Computed values

* m-HfO2, (W(Hf) + V(O)) complex, oxygen site having 3 hafnium neighbours, mean distance 2.08 Å, excess of spin-up over spin-down worth 3 μB at charge -1 and 2 μB at charge -2: r²SCAN (remark: the spin is unsure; such values missed their lab check) E_rel (q = -1, from the q = -2 geometry) 0.90 eV, electron–phonon coupling strength (Huang–Rhys factor) in charge state -1, from the geometry of charge state -2 28, effective vibrational energy ħΩ of the charge -1 state along the -1/-2 configuration coordinate 25 meV, E_rel (q = -2, from the q = -1 geometry) 0.88 eV, electron–phonon coupling strength (Huang–Rhys factor) in charge state -2, from the geometry of charge state -1 25, effective vibrational energy ħΩ of the charge -2 state along the -1/-2 configuration coordinate 28 meV